dissociative electron ionisation of an isolated GaOF molecule giving neutral GaO, F⁺ and 2 outgoing electrons by PBE0-D3(BJ)//ωB97X-D3(BJ) (remark: not checked against measurements) => thermochemical reaction threshold ΔE(0 K) 21.92 eV
dissociative electron ionisation of an isolated WOS molecule giving neutral WO, S⁺ and 2 outgoing electrons by B2GP-PLYP-D3(BJ)//ωB97X-D3(BJ) (remark: not checked against measurements; a ground state's spin is unsure) => thermochemical reaction threshold ΔE(0 K) 15.21 eV